DFT results

## AlInPAs (Cm)
PBEsol results
remark: doubtful: it includes the strain energy of another functional's geometry
energy of mixing from Al2PAs and In2PAs in the Cm structure: 0.633 meV/atom